DFT results

ωB97M-V/SMD//B3LYP-D4 predicts that the wet-etch step in which aqueous HF2⁻ and NH4⁺ together break the Si-O bond of the SiO2 model Si(OSiH3)(OH)2-OSiH3 (extra explicit H2O: 3, etchant: 1 mol/L, preassociated, mechanism: associative) (remark: this method missed its lab check; in ωB97M-V/SMD it lies below a neighboring minimum, so is no barrier from that side) has a ΔG(separated reactants → TS2) at 25 °C (H transfer) of 36.6 kJ mol⁻¹ and a Gibbs free energy of TS3 (Si-O bond cleavage) relative to the separated reactants at 25 °C of 36.3 kJ mol⁻¹.
ωB97M-V/C-PCM//B3LYP-D4 predicts that the aqueous cleavage of the Ge-O bond of Ge(GeH3)3-OGeH3 (a cluster model of germanium's native oxide) by OH⁻ (3 further explicit waters, etchant at 1 mol/L, associative path) (remark: this method missed its lab check; no saddle was found, so a constrained structure stands in for it) has a Gibbs energy at 25 °C of the second transition state, where the germanium–oxygen bond breaks, referenced to infinitely separated reactants of 42.2 kJ mol⁻¹.
ωB97M-V/C-PCM//B3LYP-D4 gives the aqueous cleavage of the Si-N bond of Si(OH)3-NHCH3 (a cluster model of SiCN) by water (helped by H3PO4) (3 further explicit waters, etchant at 1 mol/L, associative path) (remark: this method missed its lab check; in ωB97M-V/SMD it lies below a neighboring minimum, so is no barrier from that side) a ΔG(separated reactants → TS2) at 25 °C (H transfer) of -13.6 kJ mol⁻¹.
ωB97M-V/SMD//B3LYP-D4 predicts that the aqueous cleavage of the Si-N bond of Si(NH2)2F-NHSiH3 (a cluster model of silicon nitride) by water (6 further explicit waters, in pure water, associative path) (remark: this method missed its lab check; in ωB97M-V/SMD it lies below a neighboring minimum, so is no barrier from that side) has a ΔG(separated reactants → TS2) at 25 °C (H transfer) of 57.2 kJ mol⁻¹, a Gibbs energy ΔG of transition state 3 (involving 2 hydrogen transfers) at 25 °C referenced to the reactants at infinite separation of 55.5 kJ mol⁻¹ and a TS5 Gibbs free energy w.r.t. reactants at infinite separation (H transfer, 25 °C) of 16.3 kJ mol⁻¹.
LC-ωPBE-D3(BJ)/SMD//B3LYP-D4 gives the Si(NH2)F2-N(SiH3)2 + H3PO4 reaction in water (Si–N bond breaking, silicon nitride cluster model) (3 additional explicit water molecules, 1 M etchant, associative mechanism) (remark: this method missed its lab check; in ωB97M-V/SMD it lies below a neighboring minimum, so is no barrier from that side) a ΔG‡ of TS2 (2 H transfers) measured from the separated reactants at 25 °C of 18.3 kJ mol⁻¹.
ωB97M-V/C-PCM//B3LYP-D4 predicts that the cleavage of the Si-N bond in Si(NHSiH3)2(NH2)-NH2 (a Si3N4 model cluster) by aqueous F⁻ (3 additional explicit water molecules, 1 M etchant, associative mechanism) (remark: this method missed its lab check; in ωB97M-V/SMD it lies below a neighboring minimum, so is no barrier from that side) has a ΔG(separated reactants → TS2) at 25 °C (H transfer) of 40.4 kJ mol⁻¹.
r²SCAN-D4/SMD//B3LYP-D4 gives the aqueous cleavage of the Si-Si bond of SiH3-SiH3 (a cluster model of silicon) by F⁻ with NH4⁺ (extra explicit H2O: 3, etchant: 1 mol/L, preassociated, mechanism: associative) (remark: this method missed its lab check; no saddle was found, so a constrained structure stands in for it) a relative Gibbs energy of TS2 (Si-Si cleavage, 25 °C, separated reactants = 0) of 94.3 kJ mol⁻¹ and a ΔG(TS3, Si–O formation) vs. separated reactants at 25 °C of 101.3 kJ mol⁻¹.
ωB97M-V/SMD//B3LYP-D4 predicts that the Si(OH)3-OB(OH)2 + HF reaction in water (Si–O cleavage, borosilicate glass cluster model) (3 additional explicit water molecules, 1 M etchant, associative mechanism) (remark: this method missed its lab check; in ωB97M-V/SMD it lies below a neighboring minimum, so is no barrier from that side) has a ΔG(separated reactants → TS2) at 25 °C (H transfer) of 29.3 kJ mol⁻¹ and a Gibbs free energy of TS3 (Si-O bond cleavage) relative to the separated reactants at 25 °C of 29.2 kJ mol⁻¹.
LC-ωPBE-D3(BJ)/SMD//B3LYP-D4 gives HF-induced Si–O bond rupture in the HSQ model compound SiH(OSiH3)2–OSiH3 in aqueous media (3 additional explicit water molecules, 1 M etchant, associative mechanism) (remark: this method missed its lab check; in ωB97M-V/SMD it lies below a neighboring minimum, so is no barrier from that side) a ΔG(separated reactants → TS2) at 25 °C (H transfer) of 48.0 kJ mol⁻¹.
ωB97M-V/C-PCM//B3LYP-D4 predicts that the aqueous cleavage of the Si-Si bond of Si(SiH3)(OH)2-SiH3 (a cluster model of silicon) by water (helped by NH3) (3 further explicit waters, etchant at 1 mol/L, associative path) (remark: this method missed its lab check; in ωB97M-V/SMD it lies below a neighboring minimum, so is no barrier from that side) has a free-energy change at 25 °C on going from the separated reactants to the second transition state (in which Si–Si breaks and H is transferred) of 43.2 kJ mol⁻¹.
PBE0-D3(BJ)/SMD//B3LYP-D4 gives the acid hydrolysis reaction of Si(OH)3-OTi(OH)3 with H3O⁺ (aqueous Si–O cleavage, Ti silicate cluster model) (3 additional explicit water molecules, 1 M etchant, associative mechanism) (remark: this method missed its lab check; in ωB97M-V/SMD it lies below a neighboring minimum, so is no barrier from that side; includes the metal's uptake of water; the metal may hold too few waters; forms with a further bridge, which can be much lower, were left out) a ΔG(separated reactants → TS2) at 25 °C (H transfer) of 63.1 kJ mol⁻¹.
r²SCAN-D4/SMD//B3LYP-D4 predicts that the reaction in water in which HF, acting with H3PO4, cleaves the Si–O bond of a Si(OSiH3)F2-OSiH3 cluster used to model SiO2 (extra explicit H2O: 3, etchant: 1 mol/L, preassociated, mechanism: associative) (remark: this method missed its lab check; in ωB97M-V/SMD it lies below a neighboring minimum, so is no barrier from that side) has a ΔG(separated reactants → TS2) at 25 °C (H transfer) of 27.8 kJ mol⁻¹.
ωB97M-V/SMD//B3LYP-D4 predicts that Si-N bond breaking in silicon nitride (modeled by the cluster Si(NH2)2F-NHSiH3) by an aqueous etchant of HF plus H3PO4 (extra explicit H2O: 3, etchant: 1 mol/L, preassociated, mechanism: associative) (remark: this method missed its lab check; in ωB97M-V/SMD it lies below a neighboring minimum, so is no barrier from that side) has a ΔG(separated reactants → TS2) at 25 °C (H transfer) of -55.1 kJ mol⁻¹.
PBE0-D3(BJ)/SMD//B3LYP-D4 predicts that Si–O bond cleavage in Si(OSiH3)2Cl-OSiH3 (a cluster model of SiO2) by HF together with H3O⁺ in aqueous solution (extra explicit H2O: 3, etchant: 1 mol/L, preassociated, mechanism: associative) (remark: this method missed its lab check; in ωB97M-V/SMD it lies below a neighboring minimum, so is no barrier from that side) has a ΔG(separated reactants → TS2) at 25 °C (H transfer) of 55.3 kJ mol⁻¹ and a Gibbs free energy of TS3 (Si-O bond cleavage) relative to the separated reactants at 25 °C of 57.9 kJ mol⁻¹.
ωB97M-V/C-PCM//B3LYP-D4 predicts that Si-Si bond oxidation in an aqueous medium with HO2⁻ as the oxidant (silicon represented by a SiF3-SiH3 cluster) (3 more waters included explicitly, 1 mol dm⁻³ etchant, oxidation proceeds stepwise) (remark: this method missed its lab check; in ωB97M-V/SMD it lies below a neighboring minimum, so is no barrier from that side) has a ΔG‡ of TS2 (2 H transfers) measured from the separated reactants at 25 °C of 5.5 kJ mol⁻¹ and a G(TS4) − G(separated reactants) for Si-O cleavage at 25 °C of -45.1 kJ mol⁻¹.
ωB97M-V/C-PCM//B3LYP-D4 gives B-F bond rupture in [B(OH)F2-F]⁻ by H3O⁺ attack (aqueous acid hydrolysis) (extra explicit H2O: 3, etchant: 1 mol/L, mechanism: dissociative) (remark: this method missed its lab check; no saddle was found, so a constrained structure stands in for it) a Gibbs energy of the B–O bond-forming transition state (TS2) at 25 °C measured from the reactants at infinite separation of 56.5 kJ mol⁻¹.
ωB97M-V/C-PCM//B3LYP-D4 predicts that the aqueous cleavage of the B-O bond of B(OH)2-OPO(OH)2 (a cluster model of borophosphosilicate glass) by water (helped by H3PO4) (3 further explicit waters, etchant at 1 mol/L, associative path) (remark: this method missed its lab check; in ωB97M-V/SMD it lies below a neighboring minimum, so is no barrier from that side) has a ΔG(separated reactants → TS2) at 25 °C (H transfer) of 2.9 kJ mol⁻¹.
r²SCAN-D4/SMD//B3LYP-D4 predicts that the aqueous cleavage of the P-F bond of [PH(O)2-F]⁻ by acid hydrolysis with H3O⁺ (3 further explicit waters, etchant at 1 mol/L, associative path) (remark: this method missed its lab check; in ωB97M-V/SMD it lies below a neighboring minimum, so is no barrier from that side; probably too high, as the hydronium must stay beside the bond) has a ΔG(separated reactants → TS2) at 25 °C (H transfer) of 68.5 kJ mol⁻¹.
ωB97M-V/C-PCM//B3LYP-D4 predicts that the aqueous cleavage of the Ge-O bond of GeCl(OH)2-OGeH3 (a cluster model of GeO2) by water (3 further explicit waters, in pure water, associative path) (remark: this method missed its lab check; in ωB97M-V/SMD it lies below a neighboring minimum, so is no barrier from that side) has a ΔG(separated reactants → TS2) at 25 °C (H transfer) of 17.0 kJ mol⁻¹ and a free energy of the H-transfer transition state TS3 relative to the isolated reactants at 25 °C of 5.7 kJ mol⁻¹.
LC-ωPBE-D3(BJ)/SMD//B3LYP-D4 predicts that the aqueous cleavage of the Si-N bond of Si(OH)3-NHSiH3 (a cluster model of silicon nitride) by water (helped by NH3) (3 further explicit waters, etchant at 1 mol/L, associative path) (remark: this method missed its lab check; in ωB97M-V/SMD it lies below a neighboring minimum, so is no barrier from that side) has a ΔG(separated reactants → TS2) at 25 °C (H transfer) of 50.7 kJ mol⁻¹ and a G(TS4) − G(separated reactants) for Si-N cleavage at 25 °C of 33.8 kJ mol⁻¹.
r²SCAN-D4/SMD//B3LYP-D4 predicts that the aqueous cleavage of the Si-O bond of Si(NHSiH3)2(OH)-OSiH3 (a cluster model of silicon oxynitride) by HF (3 further explicit waters, etchant at 1 mol/L, associative path) (remark: this method missed its lab check; in ωB97M-V/SMD it lies below a neighboring minimum, so is no barrier from that side) has a ΔG(separated reactants → TS2) at 25 °C (H transfer) of 33.5 kJ mol⁻¹.
ωB97M-V/C-PCM//B3LYP-D4 gives the Si–N bond-breaking reaction between H2F3⁻ and a cluster mimicking silicon nitride (Si(NH2)3-N(SiH3)2) under aqueous conditions (3 additional explicit water molecules, 1 M etchant, associative mechanism) (remark: this method missed its lab check; in ωB97M-V/SMD it lies below a neighboring minimum, so is no barrier from that side) a ΔG(separated reactants → TS2) at 25 °C (H transfer) of 22.6 kJ mol⁻¹.
ωB97M-V/C-PCM//B3LYP-D4 gives Hf-N bond breaking by aqueous H3PO4 etchant on surface-oxidized Hf nitride (surface cluster model Hf(OH)3-NHHf(OH)3) (pathway with the entering group first bound to the metal, at 1 M etchant with 3 more explicit waters) (remark: this method missed its lab check; no saddle was found, so a constrained structure stands in for it; includes the metal's uptake of water; the metal may hold too few waters; forms with a further bridge, which can be much lower, were left out) a Gibbs energy at 25 °C of the second transition state, where the hafnium–nitrogen bond breaks, referenced to infinitely separated reactants of -141.4 kJ mol⁻¹.
ωB97M-V/SMD//B3LYP-D4 gives the breaking of the Si-N bond of the SiN_x model cluster Si(NHSiH3)(NH2)2-NH2 by the HF/H3O⁺ pair in water (extra explicit H2O: 3, etchant: 1 mol/L, preassociated, mechanism: associative) (remark: this method missed its lab check; in ωB97M-V/SMD it lies below a neighboring minimum, so is no barrier from that side) a ΔG‡ of TS2 (2 H transfers) measured from the separated reactants at 25 °C of -57.8 kJ mol⁻¹.